Q: What does r²SCAN give for a N-on-O substitution (N$_\text{O}$) in baddeleyite-type HfO$_2$ (on the O site with 3 Hf neighbours at a mean 2.08 Å, net spin 1 μB at charge +6 and 0 μB at charge +5, in a metastable form at charge +5) (remark: it has rearranged away from the named sites; an unsure charge correction; one charge would lose its carrier to a band; the host also self-traps holes; from an extrapolated curve; such barriers missed their lab check, and real ones can be far lower)?
A: The nonradiative hole capture barrier in the Marcus approximation, charge state +5 before capture is 0.61 eV.

Q: What does r²SCAN give for a Ga-vacancy complex (v$_\text{Si}$–Ga$_\text{Si}$) in diamond cubic Si (net spin 0 μB at charge +1 and 1 μB at charge 0) (remark: the carrier changes its orbital on the way; such barriers missed their lab check, and real ones can be far lower)?
A: The Marcus electron-capture barrier, q = +1 is 0.84 eV, the classical activation energy for hole capture at charge 0, from the CC diagram is 0.00 eV and the nonradiative hole capture barrier in the Marcus approximation, charge state 0 before capture is 0.00 eV.

Q: What does r²SCAN give for interstitial Ag in α-quartz SiO2 (P3221) (net spin 1 μB at charge +2 and 0 μB at charge +1) (remark: one charge would lose its carrier to a band; from an extrapolated curve; such barriers missed their lab check, and real ones can be far lower)?
A: The nonradiative hole capture barrier in the Marcus approximation, charge state +1 before capture is 0.46 eV.

Task: estimate the r²SCAN result for a Mn-on-Ga substitution (Mn$_\text{Ga}$) in alpha-GaN (net spin 2 μB at charge +2 and 3 μB at charge +1) (remark: such barriers missed their lab check, and real ones can be far lower).
Answer: Marcus electron-capture barrier, q = +2 0.75 eV, classical activation energy for hole capture at charge +1, from the CC diagram 0.02 eV and nonradiative hole capture barrier in the Marcus approximation, charge state +1 before capture 0.02 eV

Q: What does HISS give for F on C's site in 4H-SiC (P63mc) (on the quasi-cubic site of C, net spin 1 μB at charge +2 and 0 μB at charge +1) (remark: one charge is never the lowest (negative U); other motions may carry the capture; such barriers missed their lab check, and real ones can be far lower)?
A: The Marcus electron-capture barrier, q = +2 is 0.46 eV.

Q: What does HSE give for a Pd-on-Si substitution (Pd$_\text{Si}$) in beta-Si$_3$N$_4$ (P6$_3$/m) (net spin 2 μB at charge -2 and 1 μB at charge -3) (remark: other motions may carry the capture; one vibration describes it poorly; such barriers missed their lab check, and real ones can be far lower)?
A: The Marcus electron-capture barrier, q = -2 is 0.06 eV.